Calculated properties

MS1 predicts that TaVFe2P2 [#31] (remark: doubtful: it includes the strain energy of another functional's geometry) has an energy relative to the composition-weighted average of VFeP and TaFeP in their Pnma forms of 4.244 meV atom⁻¹.